Crystal; Space group; System; Functional; Remark; Result
amorphous 5:1:3 indium-gallium-zinc oxide; -; "O atom (neighbours Zn at 1.92 Å (which has 3 O), In at 2.08 Å (5 O), In at 2.15 Å (5 O), In at 2.57 Å (5 O); 2.55 Å from the defect) at an O vacancy holding one H (charge -1; as H on metal; the missing O was bonded to 4 In; nearest metals In at 1.7 Å, In at 1.8 Å, In at 2.2 Å, In at 2.4 Å and Zn at 3.2 Å)"; r²SCAN; "such values missed their lab check; a learned potential made the glass; it may ionize in a larger cell; metals trap two of the electrons, and in HSE06 such forms are almost never as stable as charge +1"; "¹⁷O quadrupole coupling C_Q (eQV_zz/h) 2.59 MHz; ηQ 0.15"
hexagonal molybdenum(IV) telluride; -; Ga at the Mo position (Ga_Mo), Δμi = 0 for all elements, relative to the elemental phases; r²SCAN+rVV10 with HSE06 band edges; not checked against measurements; "energy of defect formation with the Fermi level at the gap centre 2.78 eV; equilibrium charge state for a mid-gap Fermi level 0.00 e"
bixbyite diindium trioxide; Ia-3; vacancy–N defect pair (Va_In–N_O), In site type: 6 × O at mean 2.19 Å, spin polarization 0 μB at q = +2 and 1 μB at q = +1; r²SCAN; "it has rearranged away from the named sites; one charge is never the lowest (negative U); this method missed its lab check"; "ε(2+/1+) − Ev 1.53 eV; Ec − ε(2+/1+) 0.13 eV"
freestanding HfO2 membrane with (101) faces and 6 cation layers, derived from the tetragonal P42/nmc polymorph; -; indexing cell: 3.6 × 3.6 × 5.2 Å, surfaces: bare, defects per 45 Å² cell: 2 In_Hf and 1 V_O, dopant position: outermost cation layer; r²SCAN on r²SCAN+rVV10 geometries; "the same calculation in r2SCAN+rVV10 missed its lab check; includes the doped film's leaving its phase; the doped film is only metastable with the dopants in the middle; includes a rearrangement of a face with the dopants in the middle"; segregation energy of In from the film's middle, negative if favorable -1.117 eV per In
wurtzite ZnO; P63mc; Ni on Zn's site, charge 0, spin 1, about Cs symmetry, nucleus: Ni with 4 O at 1.96 to 1.99 Å, part of the defect and with the most spin; r²SCAN on HSE06 geometries; "transition-metal guests' couplings missed their lab check; much of the isotropic part may be the PAW potential's error; the orbital term is left out, and may be large"; isotropic component of the nickel-61 hyperfine tensor 50.7 MHz
bare (-111) surface of monoclinic HfO2; -; "F atom (in F5W; bonded to W; 2.8 Å above the adsorbate-free surface's top heavy atom) of the adsorbed product of the step WF6 → WF5* + F*, 0.76 nm⁻² coverage"; PBEsol ΔSCF on r²SCAN+rVV10 geometries; "its lab check passed, but had no case like this; the product may have lower forms"; F 1s binding energy (referenced to the vacuum level of the adsorbate-free surface, calibrated to one measured line) 690.09 eV
GaP (F-43m) with Sc on 3.12% of the Ga sites (7.7×10²⁰ cm⁻³); -; periodic array of neutral dopants, at the undoped r2SCAN lattice, no spin-orbit coupling; TASK on r²SCAN geometries; the same calculation in HSE06 missed its lab check; calculated change in Eg with doping (host-like valence edge to host-like conduction edge) -0.110 eV
HCl-induced Ge–N bond rupture in the oxidized germanium nitride surface model GeF3-NH2 under aqueous conditions; -; microsolvated by 3 additional H2O, c(preassociated etchant) = 1 mol/L, associative path; ωB97M-V/C-PCM//B3LYP-D4; "this method missed its lab check; no saddle was found, so a constrained structure stands in for it"; Gibbs energy of activation Δ‡G for TS1 measured from the isolated reactants (formation of the Ge-Cl bond, 25 °C) 33.4 kJ/mol
hydroxylated rutile SnO2(110), with 4.7 terminal OH and 4.7 bridging OH per nm²; -; reaction OH* + HCOOH → O2CH* + H2O (surface group's replacement), 1.29 nm² cell; r²SCAN+rVV10; sensitive to the slab's thickness; "TS distance between the H and O atoms that become bonded 1.10 Å; TS distance between the Sn and O atoms that become bonded 2.55 Å; d(O–H) at the TS (bond cleaved) 1.35 Å; d(Sn–O) at the TS (bond cleaved) 2.30 Å; lower bound on ν‡ (imaginary mode, absolute value) 183 1/cm"
reaction Co(iPr-dad)2* → Co(iPr-dad)* + iPr-dad* on Si-terminated CoSi2(111) precovered with 16.1 Si per nm²; -; 1.49 nm² cell, iPr-dad: 1,4-diisopropyl-1,4-diazabutadiene; optB88-vdW//rev-vdW-DF2; "the same calculation in rev-vdW-DF2 missed its lab check on clean surfaces' barriers; the surface itself rearranges; only an estimate, as no saddle converged; it binds differently on the clean surface"; ETS(covered) − ETS(clean), both relative to the gas phase 0.82 eV
F-43m phase of BAs with Be-for-B substitution at 3.12% of the B positions (doping level 1.1×10²¹ cm⁻³); -; periodic dopants in the neutral charge state, lattice vectors of the r2SCAN-relaxed undoped host, spin-orbit effects omitted; LAK on r²SCAN geometries; the same calculation in HSE06 missed its lab check; "optical hole mass with EF shifted rigidly in the undoped host bands to give the same hole count 0.357 m₀; unscreened intraband plasma energy ħω_p of the dopant-free host with the Fermi level rigidly shifted to the same hole density 2.10 eV"
amorphous 2:3:1 indium-gallium-zinc oxide; -; "O atom (bonded to 1 In and 2 Ga; 3.05 Å from the defect) at an O vacancy (charge +2; the missing O was bonded to 1 In and 2 Ga; nearest metals Ga at 2.0 Å, In at 2.0 Å, Ga at 3.0 Å, Ga at 3.1 Å and Ga at 3.5 Å)"; LAK on r²SCAN geometries; "such values missed their lab check; a learned potential made the glass"; ¹⁷O quadrupole coupling C_Q (eQV_zz/h) 4.85 MHz
amorphous Ga2O3 (a-Ga2O3); -; "Ga atom (bonded to 5 O; 3.29 Å from the defect) at an O vacancy (charge 0; the missing O was bonded to 3 Ga; nearest metals Ga at 1.4 Å, Ga at 1.8 Å, Ga at 2.2 Å, Ga at 2.8 Å and Ga at 3.0 Å)"; r²SCAN; "such values missed their lab check; a learned potential made the glass; the sign means little, as η is near 1"; "C_Q (e²qQ/h) of ⁷¹Ga -10.4 MHz; ηQ 0.96"
amorphous In-Ga oxide (In:Ga = 1:5); -; O atom (neighbours Ga at 1.85 Å (which has 4 O), Ga at 1.86 Å (4 O), In at 2.18 Å (6 O)), defect-free, quenched sample 6, 1 eV broadening, energy scale calibrated to ZnO's measured peak; r²SCAN with a full core hole; "such values missed their lab check; a learned potential made the glass"; "O K-edge XANES onset energy at σ = 0.25 Mb 532.30 eV; absorption-weighted mean photon energy ⟨E⟩ at the O K edge from 528 to 548 eV 538.49 eV; 1st peak energy in O K-XANES (of 3 peaks) 534.2 eV; energy position of oxygen K-edge XANES peak 2 of 3 536.6 eV; oxygen K-edge NEXAFS peak position (3rd peak out of 3) 544.7 eV"
a-SiO2 (4.1 OH/nm²); -; "band of the bend of OH bonded to Hf and Si (the lower in wavenumber of 2 such; one mode per cell) at the reacting site after the step (O)2HfCl2* + H2O → (O)2HfCl(OH)* + HCl (earlier: HfCl4 binds at O-H and loses Cl as HCl, then the grafted group loses Cl as HCl to another O-H), slab model with a cell area of 1.5 nm²"; HSE06-D3(BJ); "not checked against measurements; one small patch, and a learned potential made the glass; the product may have lower forms; less sure, as it couples to atoms that were held"; integrated IR absorption intensity per cell, polarised along the surface normal 14 km/mol
missing O atom near the interface of a SiO2 film on Si(001); -; 1.3 Å into the amorphous SiO2 from interface 1, total charge 0, reaction: Si-Si + HF → Si-F + H-Si; r²SCAN + transition-state theory with a kT/h prefactor; "one path at one site in one model; not checked against measurements"; "order of magnitude, log10(k/s⁻¹), of the forward rate with zero-point vibrational energy correction at 125 °C -3.7; order of magnitude, log10(k/s⁻¹), of the forward rate with zero-point vibrational energy correction at 400 °C 3.3; log10 of the backward rate constant in s⁻¹, including ZPE correction, at 125 °C -23.0; log10 of the backward rate constant in s⁻¹, including ZPE correction, at 400 °C -8.1"
H-terminated Si(100)-(2×1) (one H per dimer atom); -; "band of the bend of CH bonded to two C and Ru (mixed with the C-C stretch of CH bonded to two C and Ru; the 2nd highest in wavenumber of 5 such; 2 modes per cell) at the reacting site after the step Si-H* + Ru(EtCp)(dmpd) → Si-Ru(EtCp)* + Hdmpd (dmpd = 2,4-dimethylpentadienyl), slab model with a cell area of 1.2 nm²"; r²SCAN+rVV10; "not checked against measurements; the product may have lower forms"; integrated IR absorption intensity per cell, polarised along the surface normal 0.3 km/mol
amorphous Ga-Zn oxide (Ga:Zn = 1:1); -; "Ga atom (with a share of the trapped electrons; neighbours O at 1.87, 1.88 and 1.98 Å; nearest metal Ga at 2.54 Å; 2.83 Å from the defect) at interstitial H (charge -1; as a hydroxyl; nearest metals Ga at 2.4 Å, Ga at 2.6 Å, Zn at 2.7 Å, Ga at 2.8 Å and Ga at 2.8 Å)"; HSE06 on r²SCAN geometries; "such values missed their lab check; a learned potential made the glass; metals trap two of the electrons"; "C_Q (e²qQ/h) of ⁷¹Ga 22.8 MHz; ηQ 0.73"
alpha-quartz GeO2; P3121; F on O's site next to a vacancy of O, in its lowest form at each charge; r²SCAN; "its two charges lie on unlike sites or axes; not checked against measurements"; "ε(1+/1-) − Ev 3.20 eV; pressure coefficient of ε(+1/-1) − EV -10 meV/GPa; pressure coefficient of EC − ε(+1/-1) 52 meV/GPa"
an extra Rh atom in amorphous Zr2Al2O7; -; charge 0, mean over cells; HSE06 on r²SCAN geometries; "not checked against measurements; a learned potential made the glass"; Em (10 Å, from lowest-energy site) 1.63 eV
Mo(C6H6)2(ads) on Mo(321); -; -; RPBE//rev-vdW-DF2; "the same calculation in rev-vdW-DF2 missed its lab check on binding energies; an adsorbate's ring lies on the surface, and has nearly left its metal"; "harmonic-oscillator adsorption free energy at 10 Pa, 200 °C -1.48 eV; harmonic-oscillator adsorption free energy at 10 Pa, 300 °C -1.21 eV; harmonic-oscillator adsorption free energy at 10 Pa, 400 °C -0.95 eV"
MgO(100) (bare); -; "band of the rock of CH3 bonded to N (the highest in wavenumber of 3 such; one mode per cell) at the reacting site after the step SiMe3(NMe2) → SiMe3* + NMe2*, slab model with a cell area of 1.4 nm²"; r²SCAN+rVV10; "not checked against measurements; the product may have lower forms"; integrated IR absorption intensity per cell, polarised along the surface normal 4.9 km/mol
rhombohedral dibismuth tritelluride; R-3m; Ti at the Bi position (Ti_Bi); r²SCAN+rVV10 with HSE06 band edges; "spin-orbit coupling matters here, and is left out; less sure for a partly filled d or f shell; this method missed its lab check"; "ε(1+/0) − Ev 0.52 eV; Ec − ε(1+/0) 0.32 eV"
dissociation of adsorbed CH3N(CH3)CH2CH(O)N(CH3)CH3 into adsorbed CH3N(CH3)CH(O)CHN(CH3)CH3 and H on Co(0001); -; -; RPBE//rev-vdW-DF2; not checked against measurements; ΔE_rxn (species adsorbed separately) 0.74 eV
amorphous Ti72Al18C10; -; melt-quenched; r²SCAN on PBEsol geometries; a learned potential made the glass; D(EF) 0.96 states/(eV atom)
Ge–O scission reaction between HCl and a water-solvated germanium silicate cluster (GeF3-OSi(OH)3); -; microsolvated by 3 additional H2O, c(preassociated etchant) = 1 mol/L, associative path; r²SCAN-D4/SMD//B3LYP-D4; "this method missed its lab check; no saddle was found, so a constrained structure stands in for it"; Gibbs energy of activation Δ‡G for TS1 measured from the isolated reactants (formation of the Ge-Cl bond, 25 °C) 16.0 kJ/mol
amorphous 1:4:1 indium-gallium-zinc oxide; -; "Ga atom (bonded to 4 O; 2.25 Å from the defect) at an O vacancy with one H 2.5 Å away (charge +1; as H on metal; the missing O was bonded to 3 Ga; the metals nearest to the vacant site are Ga at 1.8 Å, Ga at 2.2 Å, Ga at 2.3 Å, Zn at 2.8 Å and Ga at 3.1 Å)"; HSE06 on r²SCAN geometries; "such values missed their lab check; a learned potential made the glass"; C_Q (e²qQ/h) of ⁷¹Ga 31.7 MHz
gallium mononitride (GaN); -; Li–Fe defect pair (Li_Ga–Fe_Ga), charge +1, spin 3, about Cs symmetry, nucleus: N with 1 Fe at 1.84 Å, 2 Ga at 1.96 Å and 1 Li at 2.04 Å, 1.84 Å from the atom with the most spin; HSE06; may be spin-contaminated; "isotropic hyperfine parameter A_iso of ¹⁴N 1.72 MHz; ¹⁴N dipolar HFCC A_dip (A∥ = A_iso + 2A_dip) -3.63 MHz; CQ(¹⁴N) 3.48 MHz; quadrupolar asymmetry parameter ηQ 0.39; atomic spin population (Voronoi partitioning) -0.227 electrons; s-projected spin magnetization within the atom's PAW sphere -0.001 electrons"
layered hexagonal AlN co-doped with 16.7 cat% Ca and 16.7 cat% Si, held flat; -; Al32Ca8Si8N48 SQS supercell, one configuration, coherent with wurtzite (0001) at +1% biaxial strain; r²SCAN+rVV10; -; "Al effective coordination number 3.6; mean Al bond length 1.858 Å; Ca effective coordination number 4.5; mean Ca bond length 2.194 Å; Si effective coordination number 3.5; mean Si bond length 1.735 Å"
InF3 (01-12); -; "ligand transfer F* + SiCl4 → Cl* + SiFCl3, which hands Cl to a top In atom (originally bonded to 6 F; already with 1 Cl in place of as many F), in-plane supercell area: 1.17 nm2"; RPBE//r²SCAN+rVV10; "not checked against measurements; other bonds change too"; energy of the adsorbed products relative to the separated reactants, before desorption 0.26 eV
gaseous Mo(CO)(PH3); -; name: carbonyl(phosphine)molybdenum; binary-encounter-Bethe (BEB) theory on G0W0 levels//ωB97X-D3(BJ); "not checked against measurements; a ground state's spin is unsure"; "total electron ionization cross section at 8 eV 0.909 Å²; total electron ionization cross section at 10 eV 2.45 Å²; total electron ionization cross section at 12 eV 3.82 Å²; total electron ionization cross section at 15 eV 6.09 Å²; total electron ionization cross section at 20 eV 9.69 Å²; total electron ionization cross section at 30 eV 14.0 Å²"
OH on rhodium(111) with a Me-amd precoverage of 2.5 per nm²; -; 1.57 nm² cell, Me-amd: N,N'-dimethylacetamidinate; rev-vdW-DF2; -; "net QTAIM charge on the adsorbate -0.48 e; adsorption-induced work function change 0.02 eV; largest harmonic frequency of the adsorbed species 3494 1/cm"